r²SCAN predicts that CaCu2In in Fm-3m has a volume of 18.4 A^3/atom. LDA gives ordered PdAl0.75In1.25 in P-43m a near-Fermi-level density of states (DOS, window half-width ≈ 0.4 eV) of 0.388 states/eV per atom and a ΔH_mix relative to PdAl2 (Fm-3m) and PdIn2 (Fm-3m) of 47.16 meV atom⁻¹. GGA-PBEsol predicts that Sc4Au4CuAg3 in I4mm has an E_f of -0.60 eV/atom. WC predicts that Pb2SrHf2O7 in I4/mmm has a volume of 14.7 A^3/atom. HSE gives Ta2NbSi2 in P4/mbm a volume of 15.6 A^3/atom. GGA-PBEsol gives 2H-BaNiO3 in P6_3/mmc (biaxially strained by +3% in the (0001) plane, cell otherwise fixed) a frequency of the lowest Γ-point optical mode (negative values denote imaginary frequencies) of -42.48 cm^-1. HSE predicts that AlTe in Fm-3m (uniaxial strain ∥ [001]: -0.75%) has a theoretical VBM–CBM gap of 0.00 eV. LDA (VWN) predicts that TaTiNb4Si4 in P4/m (under biaxial strain of -0.5% in the (001) plane) has a near-Fermi-level density of states (DOS, window half-width ≈ 0.2 eV) of 0.555 states/eV per atom. r²SCAN gives InGaAl2Sb3As in Cm a volume of 23.5 A^3/atom. HSE predicts that CdZn2S2Se in Imm2 has a theoretical Eg^dir of 2.282 eV. GGA-PBEsol predicts that CaYNO in P4/mmm has a volume of 14.0 A^3/atom. BEEF-vdW gives K2TeI4 in I4/mmm a theoretical VBM–CBM gap of 1.40 eV. r²SCAN predicts that Sc2ZrZn in P4/mmm (remark: doubtful: the average over energy may be far from the value at the Fermi level itself, and can even change the other way) has a near-Fermi-level density of states (DOS, window half-width ≈ 0.2 eV) of 0.965 states/eV per atom. MACE-MPA-0 (machine-learned potential) gives Ca2InPN4 in Pmn21 (remark: without LO-TO splitting) a highest optical phonon frequency at Γ of 865 cm^-1. PET-OMat-S (machine-learned potential) gives Fe2Rh6Al3Ga in I4mm an E_f of -0.68 eV/atom. GGA-PBEsol predicts that In2PbI6 in R3 (remark: doubtful) has a static k value of 14.5.